## InAlP<sub>2</sub> in P-4m2, tetragonal
r2SCAN results
atomic volume: 23 A^3/atom

## WTaS<sub>2</sub>Se<sub>2</sub> in P3m1, trigonal, Vac<sub>Ta</sub>[0] defect, 24-atom cell, from the pure elements
PET-MAD-S 1.6 (machine-learned potential) results
remark: doubtful: it includes the strain energy of another functional's geometry
defect formation energy: 4.3 eV

## CrPAs(100) in C2/m, monoclinic, 14.6 Å film
PBEsol results
remark: doubtful
mean density of states in a window of roughly ±0.2 eV centred on E<sub>F</sub>: 0.489 states/eV per atom

## TiHfPb<sub>2</sub>O<sub>6</sub> in P4mm, tetragonal, Al<sub>Pb</sub> defect, 1 in 8
r2SCAN+rVV10 results
remark: doubtful: the moment doesn't fit the electron count, so bands are partly filled on this k-mesh
cell spin magnetic moment: 0.704 Bohr magnetons
maximum spin magnetic moment on a single atom: 0.134 Bohr magnetons

## SnSiC2 in P3m1, neutral Sn vacancy (site 2 of 2), 32-atom cell
PBEsol results
remark: doubtful: the moment doesn't fit the electron count, so bands are partly filled on this k-mesh
cell spin magnetic moment: 0.687 Bohr magnetons
maximum spin magnetic moment on a single atom: 0.149 Bohr magnetons

## Ga<sub>2</sub>InAlN<sub>2</sub>As<sub>2</sub> in Pmm2, orthorhombic, Hg<sub>Ga</sub> defect (site 1 of 4), 25% Hg
PBE+D3 results
mean density of states in a window of roughly ±0.4 eV centred on E<sub>F</sub>: 0.198 states/eV per atom

## CrCoCu in Imm2, (110) surface, 10.1 Å film
LDA results
remark: doubtful
mean density of states in a window of roughly ±0.2 eV centred on E<sub>F</sub>: 1.044 states/eV per atom

## gallium(II) sulfide (GaS) in R3m, rhombohedral, freestanding sheet, 2 layers
PBE+D3(BJ) results
⟨d<sub>NN</sub>⟩: 2.356 Å
geometric thickness (center to center of the outermost atoms): 12.39 Å
average interlayer spacing: 7.727 Å

## InAlPAs in R3m, (11-20) surface, 8.1 Å film
HSE06 results
CBM depth below vacuum: 3.8 eV

## hexagonal tungsten mononitride in P-6m2, hexagonal
PBE results
cell length a: 2.866 Å
c lattice constant: 2.909 Å
crystal density: 15.87 g cm⁻³
⟨d<sub>NN</sub>⟩: 2.203 Å
minimum interatomic distance: 2.203 Å
experiment: a = 2.893, c = 2.826 Å (delta, hexagonal), density 15.94 g/cm³ (hexagonal)

## SnSiO<sub>4</sub> in P2<sub>1</sub>, monoclinic
PBEsol results
low-frequency dielectric constant: 9

## Mo<sub>2</sub>SeTe<sub>3</sub> in P3m1, trigonal, Cl<sub>Te</sub> defect (site 3 of 3), 1 in 12
PET-OMat-S (machine-learned potential) results
remark: doubtful: it includes the strain energy of another functional's geometry
ΔE<sub>sub</sub>: 0.1 eV

## CdI2-type hafnium diselenide, freestanding sheet, 2 layers
HSE06@PBE results
E<sub>vac</sub> − E<sub>VBM</sub>: 5.9 eV

## Sn<sub>2</sub>Pb<sub>3</sub>Ca<sub>2</sub>Sb in P-4m2, tetragonal
RPBE results
remark: doubtful: it includes the strain energy of another functional's geometry
formation energy from the elements: -0.3 eV per atom

## TiHf<sub>2</sub>S<sub>6</sub> in C2/m, monoclinic, freestanding sheet, 2 layers
PBE+D3(BJ) results
energy of cleavage: 0.4 J m-2

## Bi<sub>2</sub>Sb<sub>6</sub>SeS<sub>11</sub> in Pm, monoclinic
rev-vdW-DF2 results
formation energy from the elements: -0.4 eV per atom

## SnPbTe<sub>2</sub> in R-3m, rhombohedral, Sn<sub>Pb</sub>[0] defect, 28-atom cell
PBEsol results
average outward relaxation of the first-neighbor shell around the defect: -0.051 Å
maximum change in position of a host atom: 0.053 Å

## MnCaLi<sub>3</sub>N<sub>3</sub> in R-3, rhombohedral, Sb<sub>Ca</sub> defect, 1 in 4
PET-OMat-S+D3(BJ) (machine-learned potential) results
ΔE<sub>sub</sub>: 3.7 eV

## AlGa(100) in C2/m, monoclinic, 9.5 Å film
LDA results
remark: doubtful: it includes the strain energy of another functional's geometry
surface energy per unit area: 0.8 J m-2

## Pb3SeTe2 in P-3m1, (10-10) surface, 3.9 Å film
PBEsol results
CBM depth below vacuum: 4.0 eV

## SnCu<sub>3</sub> in P6<sub>3</sub>/mmc, hexagonal, Pb<sub>Sn</sub> defect, 25% Pb
r2SCAN results
mean density of states in a window of roughly ±0.4 eV centred on E<sub>F</sub>: 0.276 states/eV per atom

## Ba<sub>6</sub>N<sub>2</sub>BiAs in Fm-3m, cubic
PET-MAD-S 1.6+D3(BJ) (machine-learned potential) results
elastic Debye temperature θ<sub>D</sub>: 226.6 K

## Al<sub>3</sub>N<sub>2</sub>As in Cm, monoclinic
r2SCAN results
mean density of states in a window of roughly ±0.4 eV centred on E<sub>F</sub>: 0.121 states/eV per atom

## B1 niobium carbide
PBEsol results
remark: doubtful: it includes the strain energy of another functional's geometry
formation energy from the elements: -0.6 eV per atom
experiment: formation enthalpy -33.7 kcal/mol (B1, 298 K)